We ran rev-vdW-DF2 on AcOH/Co(0001) (clean surface) (undissociated, 1.19 molecules/nm²) and found that its shortest interfacial O-Co bond, adsorbate O to substrate Co is 2.03 Å.